Relaxed structures from a DFT study of the aqueous cleavage of the Ge-Si bond of Ge(SiH3)(OH)2-SiH3 (a cluster model of SiGe) by HF; 4 further explicit waters

They can include metastable forms and fragments. Learned potentials proposed many of the starting structures.

The reactants' complex (1 F, 1 Ge, 17 H, 6 O and 2 Si atoms, singlet), relaxed in B3LYP-D4 in a continuum of water:
27
pbc="F F F"
O 1.101 0.328 -0.662
Ge 0.105 1.471 0.37
O -1.482 0.595 0.655
Si -0.238 3.361 -1.074
Si 1.054 1.629 2.571
F -2.574 0.353 -1.888
O 1.984 -1.765 0.941
O -0.584 -0.841 -2.431
O -1.112 -3.186 -1.221
O -0.81 -2.052 1.244
H 1.476 -0.41 -0.127
H -2.01 0.544 -0.17
H 0.983 4.205 -1.054
H -1.398 4.145 -0.585
H -0.493 2.875 -2.452
H 2.447 2.127 2.463
H 1.042 0.284 3.197
H 0.243 2.573 3.378
H -1.699 -0.177 -2.162
H 0.101 -0.43 -1.834
H 2.559 -1.536 1.689
H 2.431 -2.501 0.493
H -0.731 -1.754 -2.057
H -0.436 -3.874 -1.312
H -1.019 -2.848 -0.291
H 0.169 -1.986 1.248
H -1.109 -1.129 1.07

The products' complex (1 F, 1 Ge, 17 H, 6 O and 2 Si atoms, singlet), relaxed in B3LYP-D4 in a continuum of water:
27
pbc="F F F"
O 1.239 -0.683 -0.406
Ge 1.631 0.998 -0.869
O 0.762 2.183 0.126
Si 1.506 1.37 -3.226
Si -2.412 1.02 -0.233
F 3.34 1.16 -0.315
O -0.933 -2.162 -1.196
O -1.469 -2.696 1.447
O 0.478 1.428 2.707
O 0.698 -1.252 2.188
H -0.129 -1.614 -1.025
H 0.68 1.921 1.084
H 1.783 2.805 -3.46
H 2.534 0.51 -3.854
H 0.144 0.999 -3.666
H -3.745 0.402 -0.452
H -2.6 2.44 0.152
H -1.634 0.943 -1.491
H 1.316 -1.817 2.676
H -0.61 -2.944 -1.668
H -1.715 0.294 0.85
H -2.302 -2.262 1.682
H -1.366 -2.546 0.473
H 1.229 1.698 3.257
H 0.555 0.447 2.628
H 1.134 -0.842 0.571
H -0.113 -1.804 2.021

An intermediate (1 F, 1 Ge, 17 H, 6 O and 2 Si atoms, singlet), relaxed in B3LYP-D4 in a continuum of water:
27
pbc="F F F"
O 1.473 0.699 0.321
Ge 0.862 -0.422 -0.988
O 1.032 -2.069 0.866
Si 2.607 -1.808 -1.88
Si -1.513 -0.795 -1.001
F 0.852 0.969 -2.247
O -0.526 -1.206 2.876
O -0.355 2.651 0.933
O -0.785 3.131 -1.803
O -2.011 1.011 2.313
H 0.353 1.981 0.778
H 0.714 -2.956 0.636
H 3.805 -1.654 -1.02
H 2.154 -3.22 -1.875
H 2.922 -1.385 -3.267
H -1.935 -1.672 0.114
H -2.203 0.514 -0.921
H -1.835 -1.443 -2.298
H -0.624 2.903 0.021
H 0.454 -1.77 1.622
H -0.019 -0.973 3.669
H 1.812 0.206 1.085
H -1.48 1.642 1.758
H -0.217 2.369 -2.047
H -1.673 2.882 -2.102
H -1.06 -0.397 2.661
H -2.805 0.815 1.793

An intermediate (1 F, 1 Ge, 17 H, 6 O and 2 Si atoms, singlet), relaxed in B3LYP-D4 in a continuum of water:
27
pbc="F F F"
O 1.532 0.644 0.391
Ge 0.871 -0.803 -0.588
O 0.924 -1.953 0.926
Si 2.549 -1.662 -2.061
Si -1.483 -0.958 -0.984
F 0.692 0.73 -2.171
O -0.829 -1.346 2.865
O -0.292 2.289 1.047
O -0.639 2.799 -1.436
O -2.079 0.964 2.297
H 2.002 1.234 -0.222
H 1.821 -2.061 1.28
H 3.577 -0.616 -2.298
H 3.211 -2.865 -1.489
H 1.922 -2.034 -3.354
H -2.126 -1.935 -0.067
H -2.146 0.358 -0.825
H -1.671 -1.428 -2.381
H -0.561 2.55 0.087
H -0.143 -1.571 2.175
H -0.337 -1.258 3.695
H 0.463 1.6 0.885
H -1.063 1.779 1.505
H -0.14 1.999 -1.787
H -1.545 2.707 -1.767
H -1.645 0.088 2.502
H -2.868 0.751 1.775

An intermediate (1 F, 1 Ge, 17 H, 6 O and 2 Si atoms, singlet), relaxed in B3LYP-D4 in a continuum of water:
27
pbc="F F F"
O 0.214 1.455 0.237
Ge 1.19 0.796 -1.132
O 1.72 -0.854 -0.648
Si 0.279 1.04 -3.335
Si -2.878 0.74 -0.772
F 2.717 1.681 -0.905
O 0.917 0.507 2.547
O -0.652 -1.485 2.831
O 3.026 -0.718 1.759
O -0.755 -1.847 0.133
H -0.752 1.208 0.056
H 0.919 -1.379 -0.401
H -0.399 2.352 -3.388
H 1.413 0.968 -4.285
H -0.66 -0.087 -3.516
H -3.091 1.506 -2.068
H -3.773 -0.453 -1.079
H -3.848 1.514 0.107
H -0.781 -1.72 1.876
H 0.257 -0.267 2.727
H 0.612 0.933 1.67
H 1.815 0.058 2.318
H -1.534 -1.258 3.166
H 2.697 -0.828 0.832
H 3.825 -0.171 1.69
H -1.174 -2.621 -0.277
H -1.306 -1.071 -0.146
